First-principles data

According to r2SCAN+U, TlMgUCl6 [#163] has a m*_DOS (electrons) of 5.8 m_0, an effective conduction band density of states (300 K) of 3.5e+20 cm⁻³, an energy offset of the next same-spin conduction band of 0.00 eV, an E_CBM(opposite spin) − E_CBM of 0.28 eV, a valence-band density-of-states effective mass of 34 m_0 and a valence-band effective DOS at 300 K of 5e+21 cm⁻³.

At the DFT (r2SCAN) level, TbPS [#62] shows a m*_DOS (electrons) of 1.1 m_0, an effective conduction band density of states (300 K) of 2.9e+19 cm⁻³, a CB1–CB2 separation of 0.00 eV, a hole effective mass m_h* of 1.3 m_0, a valence-band density-of-states effective mass of 2.1 m_0 and a valence-band effective DOS at 300 K of 7.7e+19 cm⁻³.

According to r2SCAN+rVV10, YScTe3 [P21/m] has a m*_DOS (electrons) of 2.8 m_0, an effective conduction band density of states (300 K) of 1.2e+20 cm⁻³, a CB1–CB2 separation of 0.00 eV, a hole effective mass m_h* of 0.47 m_0, a valence-band density-of-states effective mass of 0.54 m_0 and a valence-band effective DOS at 300 K of 1e+19 cm⁻³.

According to DFT (r2SCAN), Ba2(HF2)(PF6)F2 [P-1] has a m*_DOS (electrons) of 0.64 m_0, an effective conduction band density of states (300 K) of 1.3e+19 cm⁻³, a CB1–CB2 separation of 1.49 eV, a hole effective mass m_h* of 4.5 m_0, a valence-band density-of-states effective mass of 12 m_0 and a valence-band effective DOS at 300 K of 1e+21 cm⁻³.

At the r2SCAN+U level, FrZnVF6 [#74] shows a m*_DOS (electrons) of 27 m_0, an effective conduction band density of states (300 K) of 3.5e+21 cm⁻³, an energy offset of the next same-spin conduction band of 1.23 eV, a hole effective mass m_h* of 47 m_0, a valence-band density-of-states effective mass of 20 m_0 and a valence-band effective DOS at 300 K of 2.2e+21 cm⁻³.

At the r2SCAN+rVV10 level, CdBeTe2 [Pmn21] shows a m*_DOS (electrons) of 0.51 m_0, an effective conduction band density of states (300 K) of 9.1e+18 cm⁻³, a CB1–CB2 separation of 0.17 eV, a hole effective mass m_h* of 0.50 m_0, a valence-band density-of-states effective mass of 1.5 m_0 and a valence-band effective DOS at 300 K of 4.5e+19 cm⁻³.

According to DFT (r2SCAN), NaBa3Sm3Si6O20 [Ama2] has a m*_DOS (electrons) of 0.50 m_0, an effective conduction band density of states (300 K) of 9e+18 cm⁻³, a CB1–CB2 separation of 0.41 eV, a hole effective mass m_h* of 15 m_0, a valence-band density-of-states effective mass of 11 m_0 and a valence-band effective DOS at 300 K of 9.1e+20 cm⁻³.

According to DFT (r2SCAN), Zn3InGaO6 [R3m] has a m*_DOS (electrons) of 0.22 m_0, an effective conduction band density of states (300 K) of 2.7e+18 cm⁻³, a CB1–CB2 separation of 1.56 eV, a hole effective mass m_h* of 2.2 m_0, a valence-band density-of-states effective mass of 4.2 m_0 and a valence-band effective DOS at 300 K of 2.2e+20 cm⁻³.